We ran rev-vdW-DF2 on Ca2AgIn (space group P4/mmm) and found that its formation enthalpy is -0.41 eV/atom.
When Co7Al2 (space group P-3m1) is calculated with PET-OMat-S (machine-learned potential), the formation enthalpy is -0.18 eV/atom.
In experiments on KBO2 (R-3c), the formation enthalpy is -981.6 kJ/mol (298.15 K). We ran r2SCAN on KBO2 (potassium metaborate) (space group I-42d) and found that its formation enthalpy is -2.25 eV/atom.
When Ag2BaGeCl6 (space group R3) is calculated with r2SCAN+rVV10+SOC, the formation enthalpy is -1.38 eV/atom.
When Rh2AgCu3 (space group P4/mmm) is calculated with r2SCAN, the formation enthalpy is 0.11 eV/atom.
When HfZrVN3 (space group P63mc) is calculated with PBEsol, the formation enthalpy is -1.52 eV/atom.
When YLuTi2N2O4 (space group C2) is calculated with r2SCAN, the formation enthalpy is -2.95 eV/atom.
We ran OFR2 on K2BaPtO4 (space group I-4m2) and found that its formation enthalpy is -1.52 eV/atom.
We ran AM05 on ZrAgSn (space group P63mc) and found that its formation enthalpy is -0.36 eV/atom.
We ran MACE-MPA-0 (machine-learned potential) on SnZn4Te5 (space group P3m1) and found that its formation enthalpy is -0.40 eV/atom.
When ordered Sn0.25Ge0.5Si0.25Te2 (space group P-4) is calculated with LDA (remark: doubtful: it includes the strain energy of another functional's geometry), the formation enthalpy is 0.03 eV/atom.
We ran r2SCAN-L on TaRu2Ag (space group I-4m2) and found that its formation enthalpy is 0.18 eV/atom.
When ordered GaP0.6Sb0.4 (space group I-4m2) is calculated with PET-OMat-S (machine-learned potential), the formation enthalpy is -0.25 eV/atom.
We ran BLYP on CaCo2GeP (space group I4mm) (remark: doubtful: it includes the strain energy of another functional's geometry) and found that its formation enthalpy is -0.56 eV/atom.
We ran SevenNet-l3i5 (machine-learned potential) on ScSb2S4Br (space group C2/m) and found that its formation enthalpy is -0.84 eV/atom.
When ordered LuTe0.5S0.5 (space group R3m) is calculated with PBEsol, the formation enthalpy is -1.61 eV/atom.
When Cs2PtCl2Br2 (space group Pmm2) is calculated with r2SCAN, the formation enthalpy is -1.54 eV/atom.
We ran r2SCAN on Nb4AuSiC2 (space group P-6m2) and found that its formation enthalpy is -0.56 eV/atom.
When KTlPb2Cl6 (space group R3) is calculated with LDA (remark: doubtful: it includes the strain energy of another functional's geometry), the formation enthalpy is -1.39 eV/atom.
When In3AlAs3Sb (space group Pm) is calculated with SOGGA, the formation enthalpy is -0.12 eV/atom.
When Ga2Al2Te3S3 (space group Cm) is calculated with LDA, the formation enthalpy is -0.62 eV/atom.
We ran r2SCAN on In4AlN5 (space group I-4m2) and found that its formation enthalpy is -0.35 eV/atom.
We ran r2SCAN+D3(BJ) on ZnSc2ZrN4 (space group I-4) and found that its formation enthalpy is -1.48 eV/atom.
We ran r2SCAN on CoZnSn2O6 (space group R3) and found that its formation enthalpy is -1.62 eV/atom.
We ran vdW-DF2 on ScAg5 (space group P4/mmm) and found that its formation enthalpy is -0.11 eV/atom.
When LiCuInAlSe4 (space group I-4) is calculated with WC, the formation enthalpy is -0.72 eV/atom.
We ran r2SCAN on TaW2 (space group Fd-3m) and found that its formation enthalpy is 0.07 eV/atom.
When YCuS2 (space group P3m1) is calculated with LDA, the formation enthalpy is -1.54 eV/atom.
We ran MACE-MPA-0 (machine-learned potential) on CsRbH2Se2 (space group Pm) (remark: doubtful: it relaxed to a cell whose proportions differ from the given one's by over 8%) and found that its formation enthalpy is -0.74 eV/atom.
When ordered Cd0.75Mg0.25S0.5Te0.5 (space group R3m) is calculated with HSE06, the formation enthalpy is -0.78 eV/atom.
When Sr2ZnGa3Al4 (space group P-4m2) is calculated with r2SCAN+SOC, the formation enthalpy is -0.40 eV/atom.
When K2ZnGeCl6 (space group R3) is calculated with r2SCAN, the formation enthalpy is -1.57 eV/atom.